Calculated properties

We ran r²SCAN+D4 on AuTeBr8 (#2) and found that its energy to give off solid Br is 0.00 eV per atom and its mass that the first step gives off as Br is 8.3 %.
When K2TeBr6 (P4/mnc) is calculated with r²SCAN+rVV10, the energy to give off solid Br is 0.60 eV per atom and the mass that the first step gives off as Br is 46.6 %.
We ran r²SCAN+rVV10 on orthorhombic cesium tin tribromide (#62) and found that its energy to give off solid Br is 1.33 eV per atom and its mass that the first step gives off as Br is 24.4 %.